Calculated properties

formula & space group & functional & result \\
\hline
F6MgV & P-1 & r²SCAN+U & magnetic polarization J 0.12 T \\
Ir2RhY3 & P4/mmm & DFT-r2SCAN & magnetic polarization J 0.029 T; spin polarization P at the Fermi energy 20 % \\
B2Co5GaY2 & P4/mbm & DFT-r2SCAN & magnetic polarization J 0.012 T; spin polarization P at the Fermi energy 4 % \\
AuCo8 & I4/mmm & DFT-r2SCAN & magnetic polarization J 1.66 T; spin polarization P at the Fermi energy -62 % \\
Ge6Lu4Os7 & Im-3m & DFT-r2SCAN & magnetic polarization J 0.062 T; spin polarization P at the Fermi energy -13 % \\
Co2ZrGe & Fm-3m & DFT-r2SCAN & magnetic polarization J 0.42 T; spin polarization P at the Fermi energy 100 % \\
N4PuSr2U & P2/m & DFT-r2SCAN & magnetic polarization J 0.53 T; spin polarization P at the Fermi energy 89 % \\
Ce4O4Se4Ti & C2/m & DFT-r2SCAN & magnetic polarization J 0.17 T; spin polarization P at the Fermi energy 100 % \\